DFT results

Within r²SCAN + Landauer transport, B at the Σ5 (001) twist grain boundary in fcc Cu (interstitial, 3.13 solute atoms per nm²) (remark: this method missed its lab check on pure metals' clean boundaries; the solute changed the boundary's structure; may not be converged) is found to have a solute contribution to the specific grain boundary resistance of 0.144 fΩ m², a RA product of 0.303 fΩ m², an average electron reflection coefficient of 25.1 % and a ballistic Landauer conductance per unit area of 0.8290 ×10¹⁵ S/m².

Ti substituting for Al at the Σ3 (111)[1-10] symmetric tilt grain boundary in CsCl-type RuAl (6.49 solute atoms per nm²) was studied in LAK + Landauer transport (remark: the same calculation in r2SCAN missed its lab check on pure metals' clean boundaries; the solute hardly binds there; the solute's site lies off the boundary plane; may not be converged), where its solute contribution to the specific grain boundary resistance equals -0.1 fΩ m², its RA product equals 1.43 fΩ m², its average electron reflection coefficient equals 66.5 % and its ballistic Landauer conductance per unit area equals 0.4655 ×10¹⁵ S/m².

Ni at the (11-21)[1-100] symmetric tilt grain boundary in hcp Ru (substituting for Ru, 1.19 solute atoms per nm²) was studied in PBEsol + Landauer transport (remark: the same calculation in r2SCAN missed its lab check on pure metals' clean boundaries; may not be converged), where its solute contribution to the specific grain boundary resistance equals 0.040 fΩ m², its RA product equals 0.438 fΩ m², its average electron reflection coefficient equals 40.6 % and its ballistic Landauer conductance per unit area equals 0.9271 ×10¹⁵ S/m².

Within r²SCAN + Landauer transport, Ag at the coherent Σ3 (112)[1-10] twin STGB of W (bcc) (on W sites, solute coverage 2.71 atoms/nm²) (remark: this method missed its lab check on pure metals' clean boundaries; may not be converged) is found to have a solute contribution to the specific grain boundary resistance of 0.33 fΩ m², a RA product of 1.33 fΩ m², an average electron reflection coefficient of 52.6 % and a ballistic Landauer conductance per unit area of 0.3968 ×10¹⁵ S/m².

Within r²SCAN + Landauer transport, the zinc-containing Σ = 5 (001) twist boundary in face-centred cubic Rh (on Rh sites, solute coverage 1.38 atoms/nm²) (remark: this method missed its lab check on pure metals' clean boundaries; may not be converged) is found to have a solute contribution to the specific grain boundary resistance of 0.038 fΩ m², a RA product of 0.436 fΩ m², an average electron reflection coefficient of 51.0 % and a ballistic Landauer conductance per unit area of 1.168 ×10¹⁵ S/m².